| formula | method | shortest bond from adsorbate Si to surface Cu [Å] | shortest bond from adsorbate H to surface Cu [Å] | Cl-Si bond length within the adsorbate [Å] | Si-H bond length within the adsorbate [Å] |
|---|---|---|---|---|---|
| SiH2Cl2(ads) on Cu(111) | rev-vdW-DF2 | 2.36 | 1.65 | 2.08 | 1.65 |